DFT results

Q: What does PBEsol on HSE06 bands+SOC give for ordered Sc0.5In0.5N [P4/nmm] (+1.5% biaxial strain in the (001) plane)?
A: The electron mobility μ_⊥ (perpendicular to the strained plane, T = 300 K) is 0.001 cm² V⁻¹ s⁻¹, the hole mobility at 300 K averaged over x, y and z is 91.17 cm² V⁻¹ s⁻¹, the mean mobility of holes parallel to the strained plane at 300 K is 77.03 cm² V⁻¹ s⁻¹ and the μ_h (300 K, perpendicular to the strained plane) is 119.5 cm² V⁻¹ s⁻¹.